DFT (LDA) predicts that In<sub>2</sub>SeS (space group No. 160) has a formation energy of -0.5 eV per atom.
DFT-PBE gives AlSc<sub>2</sub>InN<sub>4</sub> (space group No. 115) (-0.75% uniaxial strain along [100]) an energy relative to the unstrained cell of 0.377 meV/atom and a uniaxial stress, positive in tension of -1.110 GPa.
PW91 predicts that TiHfO<sub>4</sub> (space group No. 113) (+1% uniaxial strain along [100]) (remark: doubtful) has an electron effective mass of 3.31 electron masses.
rVV10 predicts that ZrSe<sub>2</sub> (space group No. 194) (remark: without LO-TO splitting) has a highest zone-center phonon of 247 cm⁻¹.
DFT-PBE predicts that CsSrBr3 (space group P1) (at 4 GPa) has a longest distance from Sr to its first shell of neighbours of 2.854 Å and a change in volume of -15.02 %.
DFT (LDA) predicts that Zn<sub>3</sub>Cd<sub>2</sub>MgSe<sub>6</sub> (space group No. 157) has a volume of 24 Å³ per atom.
DFT (LDA) predicts that SnTiCa<sub>2</sub>O<sub>6</sub> (space group No. 87) has a lowest optical phonon at the zone centre (negative if imaginary) of -150.4 cm⁻¹, a mean electronic relative permittivity of 4.950, a long-wavelength refractive index (mean over directions) of 2.225 and a birefringence (extraordinary less ordinary index) of 0.029.
HSE06@PBE gives Al<sub>2</sub>PSb (space group No. 156) a theoretical band gap of 0.9 eV.